{"formula": "WPtAu", "sg": "P4/nmm", "case": "(100) surface, 4.2 Å film", "xc": "DFT-r2SCAN", "γ_surf [J/m2]": 2.22}
{"formula": "Ni2LiSi", "sg": "Fm-3m", "case": "(110) slab, film 5.8 angstroms in thickness", "xc": "PET-MAD-S 1.6 (machine-learned potential)", "γ_surf [J/m2]": 1.45}
{"formula": "Au2Nb", "sg": "Cmcm", "case": "(001) slab, film 7.2 angstroms in thickness", "xc": "r2SCAN+SOC", "remark": "doubtful: it includes the strain energy of another functional's geometry", "γ_surf [J/m2]": 1.21}
{"formula": "Al5Ag4", "sg": "I4/mmm", "case": "(100) slab, film 4.3 angstroms in thickness", "xc": "DFT-HSE06", "remark": "doubtful: it includes the strain energy of another functional's geometry", "γ_surf [J/m2]": 0.85}
{"formula": "AgAu2RhSc4", "sg": "R-3m", "case": "(11-20) slab, film 7.1 angstroms in thickness", "xc": "DFT-PBEsol", "γ_surf [J/m2]": 1.27}
{"formula": "Pt2RhTi3", "sg": "P4/mmm", "case": "(110) slab, film 8.0 angstroms in thickness", "xc": "HISS", "remark": "doubtful: it includes the strain energy of another functional's geometry", "γ_surf [J/m2]": 2.23}
{"formula": "Al2C", "sg": "P-3m1", "case": "(11-20) surface, 6.2 Å film", "xc": "DFT-HSE06", "remark": "doubtful: it includes the strain energy of another functional's geometry", "γ_surf [J/m2]": 2.01}
{"formula": "CuNiYMg", "sg": "F-43m", "case": "(110) slab, film 6.9 angstroms in thickness", "xc": "DFT-PBEsol", "γ_surf [J/m2]": 1.20}